First-principles data

KLaNb₂O₆ [P4/mmm]
functional: AM05
volume: 13.0 Å³ per atom

Zr2TiNbC2Si2 [Pmm2], +0.8% biaxial strain in the (010) plane
functional: MACE-MPA-0 (machine-learned potential)
energy relative to the unstrained cell: 1.317 meV/atom
mean in-plane stress, positive in tension: 1.719 GPa

HfVS₄ [P6̄m2], biaxial ε∥ = +1.6%, (0001) plane
functional: DFT (LDA)
net moment: 0.10 μB per atom

MgCdZn₂O₄ [P3m1], -1.5% biaxial strain parallel to (0001), zero out-of-plane strain
functional: DFT-PBE
mean electron mass: 0.15 electron masses

In₄Te₂SeS [P3m1]
functional: PBE+D3(BJ)
volume: 31.6 Å³ per atom

Ga₂AlP₂Sb [Imm2], biaxial ε∥ = -2.25%, (001) plane
functional: HSE06+D3(BJ)
theoretical band gap: 1.39 eV

MoCoNiCu [I-4m2], +1.5% shear strain between [110] and [001]
functional: EAM (force field)
energy relative to the unstrained cell: 0.631 meV/atom
shear stress: 1.094 GPa

cubic perovskite SrHfO₃
functional: DFT-PBEsol
remark: doubtful
mean distance to the nearest neighbour: 2.218 Å